Simulation summary

crystal, space group, case, functional, remark, result
SrSn2As2, R-3m, "(11-20) surface, 4.2 Å film", HISS+SOC, -, calculated E_gap 0.40 eV
MgNi2In4, R-3m, "(10-11)-oriented surface, 11.1-Å-thick slab", r2SCAN+rVV10, -, work function Φ 4.00 eV
Mn6Ga5Al, Cmmm, "(010)-oriented surface, 5.7-Å-thick slab", r²SCAN, doubtful, spin polarization around the Fermi energy -38.57 %
BeHgS2, Pmn2_1, -, GGA-PBEsol, -, conduction-band effective mass 0.21 m_0
SrPt4Ga2, P4_2/mnm, "(001)-oriented surface, 10.0-Å-thick slab", HSE, -, calculated E_gap 0.00 eV
Mg2In9Ga, P4/mmm, "tin substitutional on indium (site 1 of 4), doped with 11.1% tin", LDA, -, electronic DOS in a window of about ±0.4 eV centered on the Fermi energy 0.506 states/eV per atom
Y3Ir2AgIn3, P-62m, "(10-10)-oriented surface, 6.6-Å-thick slab", optB88-vdW, -, work function Φ 2.98 eV
rock-salt SrS, Fm-3m, "(001) surface, 9.0 Å film", AM05, -, ionization potential 4.15 eV
Ta2PtAl3, P6_3/mmc, -, GGA-PBEsol, -, average volume per atom 15.3 Å3/atom
NbGe2, P6422, -, PET-MAD-S 1.6 (machine-learned potential), -, bulk modulus K 138 GPa
BiNiF6, R-3, "cadmium substitutional on nickel, 1 in every 4 substituted", r²SCAN, "doubtful: the cells may differ in a second way, such as a distortion that only some of them made, so their differences needn't come from the stated change", substitution energy -0.09 eV
Na2ThAs2, P-3m1, "neutral As vacancy, 45-atom cell, from the pure elements", r²SCAN, -, formation energy E_f 4.16 eV
VSn2Se6, R-3, -, rev-vdW-DF2, -, average volume per atom 23.9 Å3/atom
Mg4CuGa, I422, "Cd substituting for Mg, 1 in 16", TM, doubtful: it includes the strain energy of another functional's geometry, substitution energy 0.05 eV
Au4Ga3Sb3, P3m1, "zinc substitutional on gold (site 3 of 4), 1 in every 12 substituted", AM05, -, electronic DOS in a window of about ±0.4 eV centered on the Fermi energy 0.369 states/eV per atom
BaPt2InSn, P2_1/m, "(010)-oriented surface, 9.3-Å-thick slab", GGA-PBEsol, -, work function Φ 3.66 eV
In4SeS7, Cm, -, HSE06+D3(BJ), -, calculated E_gap 1.38 eV
Sn5TeSe5, P-1, -, r²SCAN, -, electronic DOS in a window of about ±0.4 eV centered on the Fermi energy 0.397 states/eV per atom
CsRb3Au4, R-3m, "(10-10)-oriented surface, 8.3-Å-thick slab", AM05, -, ionization potential 3.32 eV
Pt4Cu5, I4/mmm, -, GGA-PBEsol, -, electronic DOS in a window of about ±0.2 eV centered on the Fermi energy 0.744 states/eV per atom
Li2CuPS4, Aem2, -, HSE, -, formation energy -0.82 eV/atom
ZrAgAl, P-6m2, -, SevenNet-0 (machine-learned potential), doubtful: it relaxed to a cell whose proportions differ from the given one's by over 8%, frequency of the lowest Γ-point optical mode (negative values denote imaginary frequencies) 82.14 cm-1
InGa2P3, P3m1, -, HSE, -, calculated largest eigenvalue gap in the neighborhood of the Fermi level 1.781 eV; calculated HOMO-LUMO energy gap ΔEHL 1.781 eV
Ta3NbW4, Pmmm, -, HSE, -, formation energy -0.08 eV/atom
CdSiSb2, I-42d, "(110) surface, 6.7 Å film", HSE, -, conduction band minimum below the vacuum level 4.59 eV
RbNiInCl6, P312, -, SOGGA, -, maximum site-projected spin moment 1.459 μ_B
Mo2RhCo, Pmmm, -, HSE, -, Debye temperature derived from elastic moduli 509.2 K
Rh5In7, I4mm, "neutral In vacancy (site 2 of 3), 36-atom cell, Rh-rich", r2SCAN+SOC, doubtful: it includes the strain energy of another functional's geometry, formation energy E_f 1.70 eV
SrCu4As2, P4_2/mnm, "silver substitutional on copper, 1 in every 16 substituted", r²SCAN, -, electronic DOS in a window of about ±0.4 eV centered on the Fermi energy 0.222 states/eV per atom
Ca2Ga2O5, Ima2, "phosphorus substitutional on gallium (6-fold site), 1 in every 8 substituted", M05-2X, -, calculated largest eigenvalue gap in the neighborhood of the Fermi level 5.611 eV; calculated HOMO-LUMO energy gap ΔEHL 5.611 eV
WMo3Se7Te, Pm, "neutral Mo vacancy (next to 4 Se and 2 Te), 24-atom cell, from the pure elements", rVV10, -, formation energy E_f 3.63 eV
MnPt2Zn8, Immm, "(001)-oriented surface, 10.5-Å-thick slab", PBEsol+DMFT, not the ground state, maximum long-time d-shell magnetic moment in the paramagnetic phase 2.794 μ_B; max. d-shell μ_inst 3.084 μ_B